According to HSE06, ordered Cu2NiSi0.5Ge0.5O5 [Cm, monoclinic] (+2.25% uniaxial strain along [001], other dimensions held) has a net magnetization of 0.44 μ_B/atom.

According to PBEsol+SOC, Co4RhNi [P-6m2] has a net magnetization of 1.31 μ_B/atom.